Relaxed structures from a DFT study of the etch step (*Ge)(*GeF)2GeF + H2O(g) → (*Ge)(*GeF)2Ge(OH) + HF(g) (H2O replacing F) on Ge(110), with one F on each top Ge atom

They can include metastable forms, forms that only their symmetry keeps from distorting, and reference structures, such as a clean host or a free molecule. Many lattices were held, and may come from another functional. Learned potentials proposed many of the starting structures, and made any amorphous part.

A slab (11 F, 60 Ge, 13 H and 1 O atoms), relaxed in r2SCAN+rVV10 with the first 24 atoms held:
85
Lattice="11.9997 0 0 0 11.3135 0 0 0 25" pbc="T T F"
H 2 0.518 6
H 6 0.518 6
H 10 0.518 6
H 0 3.724 6
H 4 3.724 6
H 8 3.724 6
H 2 6.175 6
H 6 6.175 6
H 10 6.175 6
H 0 9.381 6
H 4 9.381 6
H 8 9.381 6
Ge 2 1.414 7.253
Ge 6 1.414 7.253
Ge 10 1.414 7.253
Ge 0 2.828 7.253
Ge 4 2.828 7.253
Ge 8 2.828 7.253
Ge 2 7.071 7.253
Ge 6 7.071 7.253
Ge 10 7.071 7.253
Ge 0 8.485 7.253
Ge 4 8.485 7.253
Ge 8 8.485 7.253
Ge 2 0 9.238
Ge 6.001 0.002 9.246
Ge 0.001 4.244 9.24
Ge 3.997 4.24 9.238
Ge 7.998 4.242 9.238
Ge 2.001 5.658 9.24
Ge 5.996 5.654 9.233
Ge 9.999 5.655 9.241
Ge 0.002 9.898 9.238
Ge 4.001 9.9 9.242
Ge 8.001 9.9 9.235
Ge 10.002 11.311 9.233
Ge 1.999 1.412 11.237
Ge 10.003 1.416 11.223
Ge 3.999 2.825 11.234
Ge 8 2.828 11.235
Ge 11.998 2.835 11.242
Ge 2.003 7.062 11.247
Ge 5.994 7.068 11.227
Ge 10.005 7.065 11.246
Ge 0.005 8.483 11.236
Ge 3.999 8.49 11.247
Ge 8 8.477 11.225
Ge 5.999 1.409 11.254
Ge 2.007 0.008 13.245
Ge 3.998 4.216 13.246
Ge 8.004 4.244 13.233
Ge 5.994 5.639 13.212
Ge 0.01 9.901 13.231
Ge 7.993 9.911 13.207
Ge 10.006 11.31 13.214
Ge 6 0.028 13.283
Ge 11.991 4.229 13.264
Ge 1.999 5.642 13.251
Ge 9.997 5.674 13.268
Ge 4.008 9.899 13.26
Ge 9.984 1.425 15.2
Ge 4.031 2.794 15.249
Ge 7.995 2.817 15.221
Ge 1.986 7.076 15.246
Ge 5.995 7.063 15.197
Ge 3.996 8.439 15.247
Ge 0.007 8.485 15.234
Ge 7.965 8.478 15.188
Ge 2.022 1.425 15.252
Ge 6.018 1.404 15.343
Ge 0.002 2.779 15.257
Ge 9.993 7.133 15.263
F 9.891 0.316 16.548
F 7.794 9.61 16.538
F 2.028 0.32 16.597
F 3.994 3.913 16.583
F 8.085 3.893 16.589
F 11.977 3.859 16.621
F 1.954 6.013 16.622
F 6.058 6.002 16.577
F 0.021 9.569 16.597
F 9.999 6.086 16.651
F 4.042 9.459 16.656
O 5.908 0.433 16.807
H 6.585 11.051 16.875

A slab (11 F, 60 Ge, 13 H and 1 O atoms), relaxed in r2SCAN+rVV10 with the first 24 atoms held:
85
Lattice="11.9997 0 0 0 11.3135 0 0 0 25" pbc="T T F"
H 2 0.518 6
H 6 0.518 6
H 10 0.518 6
H 0 3.724 6
H 4 3.724 6
H 8 3.724 6
H 2 6.175 6
H 6 6.175 6
H 10 6.175 6
H 0 9.381 6
H 4 9.381 6
H 8 9.381 6
Ge 2 1.414 7.253
Ge 6 1.414 7.253
Ge 10 1.414 7.253
Ge 0 2.828 7.253
Ge 4 2.828 7.253
Ge 8 2.828 7.253
Ge 2 7.071 7.253
Ge 6 7.071 7.253
Ge 10 7.071 7.253
Ge 0 8.485 7.253
Ge 4 8.485 7.253
Ge 8 8.485 7.253
Ge 1.997 0.001 9.238
Ge 6.001 0.003 9.243
Ge 0.001 4.246 9.24
Ge 3.998 4.241 9.237
Ge 8.001 4.244 9.238
Ge 2.001 5.658 9.238
Ge 5.998 5.653 9.232
Ge 10.001 5.66 9.244
Ge 0.001 9.898 9.238
Ge 3.999 9.901 9.242
Ge 7.999 9.9 9.235
Ge 10.001 11.311 9.231
Ge 1.997 1.414 11.236
Ge 6 1.413 11.247
Ge 10.003 1.417 11.217
Ge 3.998 2.826 11.231
Ge 8.003 2.831 11.235
Ge 11.998 2.839 11.242
Ge 2.001 7.064 11.242
Ge 5.993 7.067 11.226
Ge 10.002 7.072 11.248
Ge 0.004 8.486 11.24
Ge 3.998 8.49 11.245
Ge 7.996 8.481 11.225
Ge 2.007 0.012 13.246
Ge 10.006 0.002 13.209
Ge 3.998 4.219 13.241
Ge 8.009 4.242 13.237
Ge 1.999 5.646 13.244
Ge 5.997 5.635 13.209
Ge 0.007 9.904 13.238
Ge 7.992 9.916 13.202
Ge 5.997 0.029 13.272
Ge 11.99 4.239 13.259
Ge 9.996 5.681 13.27
Ge 4.007 9.9 13.255
Ge 2.023 1.439 15.249
Ge 9.989 1.424 15.196
Ge 4.033 2.804 15.248
Ge 7.994 2.807 15.225
Ge 11.998 2.789 15.248
Ge 1.98 7.076 15.239
Ge 5.99 7.061 15.192
Ge 3.991 8.436 15.236
Ge 0.002 8.487 15.244
Ge 7.955 8.482 15.181
Ge 6.012 1.401 15.332
Ge 9.984 7.138 15.27
F 9.932 0.295 16.529
F 7.783 9.619 16.527
F 2.028 0.339 16.599
F 4.006 3.921 16.584
F 8.072 3.875 16.599
F 11.936 3.869 16.612
F 1.959 6.007 16.612
F 6.071 6.003 16.573
F 4.049 9.457 16.646
F 0.038 9.557 16.616
F 9.975 6.092 16.657
O 5.896 0.431 16.797
H 6.561 11.038 16.858
